Calculated properties

When an Al atom (bonded to 4 O at 1.74 to 1.79 Å; 2.2 Å from the defect's centre; 0.1 Å into the amorphous InGaZnO4 from the interface) at an O vacancy (charge 0; 0.2 Å into the amorphous InGaZnO4 from the interface) in a stack of a-Al2O3/a-InGaZnO4 stack is calculated with PBEsol ΔSCF on HSE06 geometries (remark: atoms' shifts narrowly missed their lab check; one small model of the interface; the frozen core made Al's shifts 12% off in test molecules; the band offset between the layers probably has the wrong sign), the EB − ⟨EB⟩ for Al 2p (average taken inside the amorphous Al2O3 without the defect) is -0.44 eV, the initial-state Al 2p CLS vs. the mean line of the defect-free a-Al2O3 interior is -0.22 eV and the final-state relaxation component of the aluminum 2p photoemission shift from the average line inside the amorphous Al2O3 before the defect is introduced is -0.22 eV.